Compound	Symmetry	Case	Method	Remark	²⁷Al CQ [MHz]	Spin-up minus spin-down electron count in the atom's Voronoi cell [electrons]
wurtzite AlN	P63mc	C on N's site next to Mg on Al's site, charge +1, spin 1/2, about C1 symmetry, nucleus: Al with 3 N at 1.86 to 1.88 Å and 1 C at 1.93 Å, 1.93 Å from the atom with the most spin	r²SCAN on HSE06 geometries	this charge is never the stable one	5.28	0.004